DFT results

* HfNbCrN₃ (P3m1): PBEsol magnetization M 0.37 μB per atom
* rutile NiF2 (P42/mnm): LDA+U magnetization M 0.00 μB per atom
* ZrMnNi₂ (Amm2): AM05 magnetization M 0.93 μB per atom
* AgFeO₂ (silver ferrite) (R3̄m): PBEsol magnetization M 0.26 μB per atom
* La2CoRuO6 (P21/c): r2SCAN magnetization M 0.10 μB per atom
* Nb₂TiVO₈ (C2/m): PBEsol magnetization M 0.21 μB per atom
* LiSnVF₆ (P312): r2SCAN magnetization M 0.22 μB per atom
* IrCo5 (C2/m), +1% uniaxial strain along [100]: LDA (VWN) magnetization M 1.23 μB per atom
* CrNbN₂ (P4/mmm), +1.6% [001] uniaxial strain: PBE magnetization M 0.57 μB per atom
* Ni₂ZnPb (Fm3̄m), in the unit cell of Ni₂ZnGe: revPBE magnetization M 0.00 μB per atom
* Fe₇Rh₄Ni₃ (Pm), in the unit cell of Fe₇Co₄Ni₃: PBE magnetization M 1.38 μB per atom
* CrCuAs (P6̄2m): AM05 (remark: not the ground state) magnetization M 1.28 μB per atom